ZrTiN2 in P4/mmm, +1% biaxial strain in the (110) plane, other dimensions held / PBEsol / D(E) averaged from about 0.2 eV below to about 0.2 eV above EF: 0.417 states/eV per atom / mean carrier speed at the Fermi energy: 7.316 10⁵ m/s / E_strain: 4.424 meV atom⁻¹ / average in-plane normal stress (+ tensile, − compressive): 6.719 GPa
InAl2 in I4/mmm, no. 139, P = 12 GPa / PBEsol / D(E) averaged from about 0.2 eV below to about 0.2 eV above EF: 0.397 states/eV per atom
SnPtTe4 in P2/m, no. 10 / PBE+D3(BJ) / D(E) averaged from about 0.2 eV below to about 0.2 eV above EF: 0.368 states/eV per atom
W3Re in Immm, no. 71, [010] axis strained by +1.6%, remaining dimensions unchanged / r²SCAN / D(E) averaged from about 0.2 eV below to about 0.2 eV above EF: 0.592 states/eV per atom / mean carrier speed at the Fermi energy: 6.382 10⁵ m/s / E_strain: 6.777 meV atom⁻¹ / uniaxial stress (+ tensile, − compressive): 8.569 GPa